First-principles data

We ran r2SCAN+rVV10 on the reaction N-H* + Al2Me6 → N-Al2Me5* + CH4 (first ligand exchange) on β-Si3N4(0001) with 6.0 NH2 and 6.0 NH per nm² (1.50 nm² cell) and found that its post-step minus pre-step surface dipole moment per cell (outward positive, any released gas excluded) is -0.37 e Å.

We ran r2SCAN+rVV10 on the etch step (*Si)SiBr3 + Br2(g) → *SiBr + SiBr4(g) (Br2 breaking the last Si-Si back bond; once the site has reacted with 2 HBr) on (2×1)-reconstructed Si(100) surface with each dimer atom capped by a single H (1.18 nm² cell) (remark: may include the relief of strain in an etched pit) and found that its post-reaction outward dipole of the simulation cell minus that of the pre-reaction surface (any gas-phase product excluded) is 0.09 e Å.

When the etch step (*Ge)2(*GeH)Ge(OH) + H2O(g) → (*Ge)2Ge(OH)2 + *GeH2 (H2O breaking the Ge-Ge dimer bond) on OH/H-terminated Ge(100)-(2×1) (one of each per dimer, all OH on one side of the row) (at the Ge that starts bonded to O at 1.80, Ge at 2.44, Ge at 2.45 and Ge at 2.51 Å, whose 2.51 Å bond breaks, 1.28 nm² cell) is calculated with r2SCAN+rVV10, the change in the slab's outward dipole per simulation cell from the unreacted surface to the products before desorption is 0.11 e Å.

We ran r2SCAN+rVV10 on the etch step (*Si)GeH3 + *Ge-H → *Si + *Ge + GeH4(g) (GeH4 leaving, with a neighbour's H; once the site has reacted with 2 H2) on H/Si0.5Ge0.5(100)-(2×1) at a coverage of one H on each dimer atom (at the Ge that starts bonded to H at 1.53, H at 1.53, H at 1.54 and Si at 2.40 Å, whose 2.40 Å bond breaks, 1.22 nm² cell) (remark: may include the relief of strain in an etched pit; one random arrangement of the alloy) and found that its post-reaction outward dipole of the simulation cell minus that of the pre-reaction surface (any gas-phase product excluded) is -0.02 e Å.

We ran r2SCAN+rVV10 on the etch step *Ga + *NH + HF(g) + HF(g) → *Ga-F + *NH-H + HF(g) (HF splitting its H-F bond over Ga and NH, with a second HF as the proton's relay) on (NH2 + H)/GaN(10-10) (1 NH2 per top Ga site, 1 H per top N site) (0.99 nm² cell) (remark: other bonds change too; the saddle covers only a later part of the step; the saddle may be that of another motion) and found that its change in the slab's outward dipole per simulation cell on going from the unreacted surface to the saddle point is -0.52 e Å.

When the etch step (*O)2SiF2 + HF(g) + HF(g) → (*O)SiF3 + *OH + HF(g) (HF breaking the Si-O back bond, with a second HF as the proton's relay; once the site has reacted with 1 HF) on a-SiO2 (4.1 F/nm²) (at the Si that starts bonded to F at 1.56, F at 1.57, O at 1.60 and O at 1.60 Å, whose 1.60 Å bond breaks, 1.45 nm² cell) is calculated with r2SCAN+rVV10 (remark: one patch of a glass that a learned potential made; one site of one small amorphous model; the surface is metastable, as it has a lower form), the change in the slab's outward dipole per simulation cell on going from the unreacted surface to the saddle point is 0.22 e Å and the post-reaction outward dipole of the simulation cell minus that of the pre-reaction surface (any gas-phase product excluded) is 0.14 e Å.

When the reaction Al(CH3)2* + H* → AlCH3* + CH4(g) (elimination from an adsorbed fragment; the group's CH3 leaves with the other site's H) at two bonded surface atoms (Al-H and N-Al(CH3)2) on (10-10)-oriented AlN surface, otherwise free of adsorbates (1.23 nm² cell) is calculated with r2SCAN+rVV10 (remark: the surface rearranged as it relaxed), the post-step minus pre-step surface dipole moment per cell (outward positive, any released gas excluded) is 0.08 e Å.